formula, space group, functional, "zero-point shift of the gap, with r2SCAN's phonons [meV]", "shift of the gap at 300 K from the static crystal's, with r2SCAN's phonons [meV]", "change of the gap with temperature near 300 K, with r2SCAN's phonons [meV/K]"
zinc-blende GeSi, F-43m, "r2SCAN's harmonic phonons, and in part a learned potential's expansion of a structure that it relaxed and DFT didn't", -47, -96, -0.247
2H-CuScO2, -, "r2SCAN's harmonic phonons, and in part a learned potential's expansion of a structure that it relaxed and DFT didn't", -291, -373, -0.416